* V_O in an Pt(111)/m-HfO2(010)/Pt(111) stack, interface 1, m-HfO2 side, 4.1 Å from the electrode's surface plane, site bonded to 3 Hf, 9.4×10¹³ /cm²: r2SCAN (remark: one site in one model; the defect moves or rebonds away from this site; includes another atom's leaving its site) number of Bader electrons that the electrode gains from the defect 0.89, shortest distance across the vacancy, Hf-Hf 3.31 Å
* oxygen vacancy in an O-rich W(110)/a-SiO2/W(110) stack (1.8 additional O per nm²), interface 2, a-SiO2 side, 3.8 Å from the electrode's surface plane, site bonded to 2 Si, 8.8×10¹³ /cm²: HSE06 (remark: one site in one model) number of Bader electrons that the electrode gains from the defect 0.07, shortest distance across the vacancy, Si-Si 2.50 Å
* magnesium on hafnium's site in a stack of monoclinic HfO2(010) sandwiched between TiN(001) electrodes, interface 1, m-HfO2 side, 3.2 Å from the electrode's surface plane, site bonded to 7 O, 9.4×10¹³ /cm²: HSE06 (remark: one site in one model) number of Bader electrons that the electrode gains from the defect -0.92, Bader charge of the Mg atom 1.77 e
* F on O's site in a stack of amorphous SiO2 between Mo(110) electrodes with 1.8 more O per nm², 3.2 Å from the electrode's outer plane at interface 1, in the amorphous SiO2, at a site bonded to 2 Mo + 1 Si, 8.9×10¹³ per cm²: PBEsol (remark: one site in one model; the defect moves or rebonds away from this site; includes another atom's leaving its site) number of Bader electrons that the electrode gains from the defect -0.13, Bader charge of the F atom -0.87 e
* Cl on the O site of o-Hf0.5Zr0.5O2 sandwiched between TiN(111) electrodes having 5.6 more O per nm², interface 1, 1.5 Å from the electrode's outermost plane, site bonded to 2 Hf and 3 Ti, 6.3×10¹³ /cm²: LAK (remark: one site in one model) number of Bader electrons that the electrode gains from the defect 0.48, Bader charge of the Cl atom -0.85 e
* oxygen vacancy in an O-rich W(110)/a-Al2O3/W(110) stack (6.2 additional O per nm²), interface 2, a-Al2O3 side, 7.9 Å from the electrode's surface plane, site bonded to 3 Al, 8.8×10¹³ /cm²: LAK (remark: one site in one model; unstable Bader basins) number of Bader electrons that the electrode gains from the defect 0.96
* interstitial H in a stack of amorphous ZrO2 between TiN(001) electrodes with 5.2 extra O per nm², 2.0 Å from the outermost atomic plane of the electrode at interface 1, 8.6×10¹³ cm⁻²: HSE06 (remark: one site in one model) number of Bader electrons that the electrode gains from the defect 0.35, Bader charge of the H atom 0.60 e
* interstitial O in a stack of amorphous Al2O3 between TiN(001) electrodes with 5.2 more O per nm², 2.1 Å from the electrode's outer plane at interface 2, 8.6×10¹³ per cm²: HSE06 (remark: one site in one model; the defect moves or rebonds away from this site; includes another atom's leaving its site) number of Bader electrons that the electrode gains from the defect -1.55, Bader charge of the O atom -1.42 e
* an O vacancy in a stack of amorphous Al2O3 between Ru(0001) electrodes, 7.1 Å from the electrode's outer plane at interface 1, in the amorphous Al2O3, at a site bonded to 3 Al, 10.5×10¹³ per cm²: r2SCAN (remark: one site in one model) number of Bader electrons that the electrode gains from the defect 1.16, shortest distance across the vacancy, Al-Al 3.32 Å
* O vacancy in an Mo(110)–m-HfO2(010)–Mo(110) sandwich containing 5.6 surplus O atoms per nm², interface 1, 1.9 Å from the electrode's outermost plane, site bonded to 2 Hf and 1 Mo, 9.4×10¹³ /cm²: HSE06 (remark: one site in one model) number of Bader electrons that the electrode gains from the defect 0.83
* an O vacancy in a stack of amorphous HfO2 between TaN(001) electrodes, 2.1 Å from the electrode's outer plane at interface 1, at a site bonded to 3 Hf + 1 Ta, 8.0×10¹³ per cm²: LAK (remark: one site in one model) number of Bader electrons that the electrode gains from the defect 0.38
* Cl on O's site in a stack of amorphous HfO2 and amorphous SiO2 between TiN(001) electrodes with 1.7 more O per nm², 2.4 Å from the electrode's outer plane at interface 1 (with the amorphous HfO2), at a site bonded to 2 Hf + 1 Ti, 8.6×10¹³ per cm²: r2SCAN (remark: one site in one model) number of Bader electrons that the electrode gains from the defect 0.50, length of the Cl atom's shortest bond, to Hf 2.35 Å, Bader charge of the Cl atom -0.70 e
* Al on Hf's site in a stack of amorphous HfO2 between W(110) electrodes with 6.2 more O per nm², interface 1, a-HfO2 side, 3.1 Å from the electrode's surface plane, site bonded to 7 O, 8.8×10¹³ /cm²: PBEsol (remark: one site in one model) number of Bader electrons that the electrode gains from the defect -0.34, Bader charge of the Al atom 2.53 e
* interstitial H in a stack of monoclinic HfO2(001) sandwiched between Ti3AlC(001) electrodes, 1.8 Å from the outermost atomic plane of the electrode at interface 1, 7.5×10¹³ cm⁻²: HSE06 (remark: one site in one model; run without spin) number of Bader electrons that the electrode gains from the defect -0.51, Bader charge of the H atom -0.67 e
* an O vacancy in a stack of amorphous HfO2 between Ru(0001) electrodes, 3.3 Å from the electrode's outer plane at interface 2, in the amorphous HfO2, at a site bonded to 3 Hf, 10.5×10¹³ per cm²: r2SCAN (remark: one site in one model) number of Bader electrons that the electrode gains from the defect 0.92, shortest distance across the vacancy, Hf-Hf 3.60 Å
* Al substituting for Si in a stack of amorphous SiO2 sandwiched between TiN(001) electrodes, with 1.7 nm⁻² of excess O, interface 1, 2.1 Å from the electrode's outermost plane, site bonded to 1 N and 3 O, 8.6×10¹³ /cm²: LAK (remark: one site in one model) number of Bader electrons that the electrode gains from the defect -0.59, Bader charge of the Al atom 2.57 e